WC (Pm-3m) / DFT (r2SCAN) / ΔH$_f$: 0.69 eV per atom [measured: WC (hexagonal, P-6m2): formation enthalpy = -41 kJ/mol, or -0.212 eV/atom]